Calculated properties

Rh at the Σ17 (530)[001] symmetric tilt boundary in bcc Mo, solute on the most highly compressed Mo site, 0.87 nm² of boundary per solute atom | r2SCAN (remark: this method missed its lab check) | segregation energy from a substitutional site in bulk Mo (negative if bound) -0.91 eV